Calculated properties

P6322 Ni3N(11-21) on Fm-3m TaN(100)
functional: r2SCAN+rVV10
separation work: 3.15 J m-2
shortest interatomic distance across the interface: 1.97 Å
work function difference (film minus the substrate): 2.08 eV

Pnnm RuSb2(010) on Fm-3m Rb2PtCl6(100), fit 4
functional: r2SCAN+rVV10
separation work: 0.189 J m-2
shortest interatomic distance across the interface: 2.53 Å
interface dipole: 1.01 eV

Fm3̄m PbSe(110)/Fd3̄m Lu₂Sn₂O₇(110) interface
functional: r2SCAN+rVV10
separation work: 0.581 J m-2
shortest interatomic distance across the interface: 2.35 Å
interface dipole: -0.0357 eV

Pm3̄m RuAl(100)/P6₃mc InN(112̄0) interface
functional: r2SCAN+rVV10
remark: this method failed a lab check: work of separation
separation work: 3.52 J m-2

P4/nmm WO3(001) on I-4 ZnGa2S4(100)
functional: r2SCAN+rVV10
separation work: 0.164 J m-2
shortest interatomic distance across the interface: 2.96 Å
interface dipole: 0.268 eV

P6/mmm AlB₂(0001)/Pnma TiSi(110) interface
functional: r2SCAN+rVV10
separation work: 2.75 J m-2
shortest interatomic distance across the interface: 2.09 Å
work function difference (film minus the substrate): 2.03 eV

I4/mmm TiAl₃(112)/P2₁/c TaON(100) interface
functional: r2SCAN+rVV10
remark: this method failed a lab check: work of separation
separation work: 2.08 J m-2

P6/mmm YB₂(112̄0)/F4̄3m GaN(110) interface
functional: r2SCAN+rVV10
remark: this method failed a lab check: work of separation
separation work: 2.48 J m-2

Pnma YFeO₃(100)/R3̄c LaAlO₃(112̄0) interface
functional: r2SCAN+rVV10
separation work: 3.15 J m-2
shortest interatomic distance across the interface: 1.92 Å
interface dipole: 0.0710 eV

Fm3̄m TiN(100)/R3̄m Sr₂NI(101̄4) interface
functional: r2SCAN+rVV10
remark: this method failed a lab check: work of separation
separation work: 0.750 J m-2

I41/amd HfSiO4(101) on C2/m Ca3V2O8(11-2)
functional: r2SCAN+rVV10
separation work: 1.69 J m-2
shortest interatomic distance across the interface: 2.09 Å
interface dipole: -0.908 eV

I4₁/amd Sn(100)/Imm2 Cu₂GeTe₃(010) interface
functional: r2SCAN+rVV10
separation work: 0.514 J m-2
shortest interatomic distance across the interface: 2.68 Å
work function difference (film minus the substrate): -0.558 eV

P2₁3 FeSi(100)/P4₂/mnm SnO₂(100) interface
functional: r2SCAN+rVV10
separation work: 2.10 J m-2
shortest interatomic distance across the interface: 1.65 Å
interface dipole: -1.45 eV

Pnma SrZrO3(010) on Fm-3m CaS(100)
functional: r2SCAN+rVV10
separation work: 1.74 J m-2
shortest interatomic distance across the interface: 2.41 Å
interface dipole: -0.564 eV

Fm-3m TaC(100) on Fd-3m TiW(100) [bcc (100)]
functional: r2SCAN+rVV10
separation work: 5.20 J m-2
shortest interatomic distance across the interface: 2.05 Å
work function difference (film minus the substrate): -0.226 eV

I4/mmm In(101)/P4/mmm TiAl(101) interface, lattice match 2
functional: r2SCAN+rVV10
separation work: 2.10 J m-2
shortest interatomic distance across the interface: 2.72 Å
work function difference (film minus the substrate): -0.421 eV